Calculated properties

Within PET-OMAD-S (machine-learned potential), defect chalcopyrite zinc thiogallate (+1% uniaxial strain along [100], other dimensions held) is found to have an energy relative to the unstrained cell of 0.439 meV/atom and a uniaxial stress, positive in tension of 0.681 GPa.
alpha-Ga₄GeO₈ (+6.75% shear strain between [010] and [001]) was studied in GFN1-xTB (tight binding), where its energy relative to the unstrained cell equals 8.246 meV/atom and its shear stress equals 3.331 GPa.
Within PET-MAD-S 1.6 (machine-learned potential), an ultrathin sheet of FePTe₃ (+2% uniaxial strain in its plane, at right angles to a shortest lattice vector) is found to have an energy relative to the unstrained cell of 3.011 meV/atom and a uniaxial stress, positive in tension of 1.276 N/m.
Ta₂Nb₂AsP₃ (Pmm2) (-1.2% uniaxial strain along [100]) was studied in r2SCAN meta-GGA, where its energy relative to the unstrained cell equals 1.981 meV/atom and its uniaxial stress, positive in tension equals -3.226 GPa.